Ce₂Cu₂Cd in C2/m; r²SCAN; enthalpy of formation -0.20 eV/atom
Ra₂LaIrO₆ in Fm3̄m; r²SCAN; enthalpy of formation -2.49 eV/atom
RhIrB in P2₁/m; r²SCAN; enthalpy of formation -0.27 eV/atom
YbNi2H6 in P6/mmm; r²SCAN; enthalpy of formation -0.37 eV/atom
SrRh₃Si₂ in P6/mmm; r²SCAN; enthalpy of formation -0.93 eV/atom
Co₃GeN in Cmcm; r²SCAN; enthalpy of formation 0.06 eV/atom
Tl₂AgUS₄ in P2/m; r2SCAN+rVV10; enthalpy of formation -0.89 eV/atom
Th₆RuTe₂ in P6̄2m; r2SCAN+rVV10; enthalpy of formation -0.71 eV/atom
HfZrFe₁₀ in Pmmm; r²SCAN; enthalpy of formation -0.02 eV/atom
TiVRuSn in F4̄3m; r²SCAN; enthalpy of formation -0.49 eV/atom
Ni₁₂Pt₃Cu in P4/mmm; r²SCAN; enthalpy of formation -0.05 eV/atom
PtBe in Pm-3m; r²SCAN; enthalpy of formation -0.77 eV/atom